Computed values

GeSiCSn (R3m, #160) | PBEsol | cell length a: 3.725 Å | lattice constant c: 18.36 Å | mass per unit volume: 5.226 g cm⁻³ | ⟨dNN⟩: 2.094 Å | min. internuclear distance: 1.890 Å
Zn2CdMgTe4 (010) (Cm, #8), 6.6 Å thin film | PBE0@PBE | calculated band gap Eg: 3.13 eV
wurtzite MgO (P63mc, #186) | LDA | calculated maximum bandgap in the neighbourhood of the Fermi energy: 3.471 eV | calculated energy gap between occupied and unoccupied states: 3.471 eV [experiment: MgO (Fm-3m): band gap = 7.6 eV]
LaYTaNbO8 (C2) | AM05 (remark: doubtful: it includes the strain energy of another functional's geometry) | energy relative to the composition-weighted average of LaYNb2O8 and LaYTa2O8 in their C2 forms: 0.466 meV/atom